DFT results

Calculations on Mo$_{4}$WTa [Cmmm] ((010)-plane biaxial strain: -1%) with DFT-r2SCAN yield a longest center-to-vertex distance in the Mo coordination polyhedron of 2.752 Å and a relative change in the (010) interplanar spacing of 0.691 %.
With DFT-r2SCAN, we obtain for LT-Mo$_{2}$ZrO$_{8}$ (+2% strain applied along the [001] axis) a longest center-to-vertex distance in the Mo coordination polyhedron of 1.810 Å and an average strain perpendicular to the loading direction of -0.574 %.
With DFT-r2SCAN, we obtain for MoW3 [Immm] (-1% biaxial strain in the (010) plane) a longest center-to-vertex distance in the Mo coordination polyhedron of 2.746 Å and a relative change in the (010) interplanar spacing of 0.782 %.
Calculations on TiMo$_{2}$Si$_{3}$ [Amm2] (-1.5% strain applied along the [010] axis) with DFT-r2SCAN yield a longest center-to-vertex distance in the Mo coordination polyhedron of 3.205 Å and an average strain perpendicular to the loading direction of 0.339 %.